Calculations on a free-standing (112) film of 8 cation layers cut from tetragonal (P42/nmc) ZrO2 (indexed on a 3.6 × 3.6 × 5.2 Å cell, with 4 H2O taken up on each face per 37 Å² cell) with LDA on r²SCAN+rVV10 geometries (remark: not checked against measurements) yield an E(parent bulk) − E(monoclinic P21/c bulk) of 54.7 meV per cation. Calculations on a free-standing (001) film of 2 cation layers cut from tetragonal (P42/nmc) HfO2 (indexed on a 3.6 × 3.6 × 5.2 Å cell, bare, held to its symmetry) with LDA on r²SCAN+rVV10 geometries (remark: not checked against measurements) yield an E(parent bulk) − E(monoclinic P21/c bulk) of 114.6 meV per cation. Calculations on a freestanding Hf₀.₅Zr₀.₅O₂ membrane with (110) faces and 6 cation layers, derived from the tetragonal P42/nmc polymorph (indices in the a, b, c = 3.6, 3.6, 5.2 Å setting, Hf/Zr alternating plane by plane, after adsorption of 1 HF per side per 26 Å² cell) with r²SCAN+rVV10 (remark: not checked against measurements) yield an E(parent bulk) − E(monoclinic P21/c bulk) of 94.9 meV per cation.